Computed values

formula	functional	incompressibility [GPa]
cubic CsK2Sb	r2SCAN+rVV10	16